DFT results

Q: What does r²SCAN+U give for the (10-11) surface of MgZnMnF6 [P-31c] (ending in F over F and Mg, from the bulk band edges)?
A: The ionization energy is 6.50 eV.

Task: estimate the DFT-r2SCAN result for the (101) face of CuPN$_{2}$ [I$\bar{4}$2d] (terminated by a half-occupied layer of Cu, with N beneath, from the bulk band edges).
Answer: ionization energy 5.71 eV

Q: What does r²SCAN+rVV10 give for the (010) face of C$_{32}$H$_{28}$CaO$_{14}$PbS$_{4}$ [C2/m] (terminated by 2 H, with C$_{2}$S beneath, from the bulk band edges)?
A: The ionization energy is 5.26 eV.

Task: estimate the DFT-HSE06 result for the (10-1) surface of RbCrO3Cl [P21/c] (ending in Cl over half a plane of O and CrO, from the bulk band edges).
Answer: ionization energy 8.75 eV

Task: estimate the DFT-r2SCAN result for the (20-1) surface of Cu3In2GaSe6 [C2] (ending in 3 Se over Cu3InGa2, from the bulk band edges).
Answer: ionization energy 5.05 eV

Task: estimate the DFT-r2SCAN result for AlBi3O6(110) surface [Cmc21] (O termination above Bi, O and Al, from the bulk band edges).
Answer: ionization energy 5.75 eV

Task: estimate the DFT-HSE06 result for the (100) face of yttrium oxide fluoride [Pnma] (F-terminated, with Y beneath, from the bulk band edges).
Answer: ionization energy 8.01 eV

Task: estimate the DFT-HSE06 result for the (102) face of VAgF$_{6}$ [P4$_{2}$/mcm] (F-terminated, with F and F beneath, from the bulk band edges).
Answer: ionization energy 9.15 eV

Q: What does DFT-HSE06 give for the (110) surface of Sr5As4 [Cmce] (ending in half a plane of Sr over Sr and As, from the bulk band edges)?
A: The ionization energy is 3.02 eV.

Q: What does DFT-HSE06 give for the (110) surface of Cs3AlGe2O7 [C2/c] (ending in half a plane of Cs4O2 over Ge, from the bulk band edges)?
A: The ionization energy is 4.88 eV.

Q: What does DFT-r2SCAN give for the (100) face of Be$_{3}$ZnSe$_{4}$ [P$\bar{4}$3m] (terminated by a half-occupied layer of Be, with 2 Se beneath, from the bulk band edges)?
A: The ionization energy is 5.81 eV.

Q: What does DFT-r2SCAN give for the (-112) surface of SrRh2(P2O7)2 [P-1] (ending in O over half a plane of O and O, from the bulk band edges)?
A: The ionization energy is 6.77 eV.

Q: What does DFT-HSE06 give for the (010) surface of BaSr3Zr4O12 [Pm] (ending in O over O and 2 Zr, from the bulk band edges)?
A: The ionization energy is 6.45 eV.

Task: estimate the DFT-HSE06 result for the (111) face of Ta$_{2}$ZnN$_{4}$ [Fd$\bar{3}$m] (terminated by a half-occupied layer of Ta, with Zn beneath, from the bulk band edges).
Answer: ionization energy 3.70 eV

Q: What does DFT-HSE06 give for the (100) face of manganese silicon nitride [Pna2$_{1}$] (N-terminated, with MnSi beneath, from the bulk band edges)?
A: The ionization energy is 5.45 eV.

Task: estimate the r²SCAN+U result for the (100) surface of LaCu3Fe4O12 [Im-3] (ending in half a plane of Fe over 2 O, from the bulk band edges).
Answer: ionization energy 6.52 eV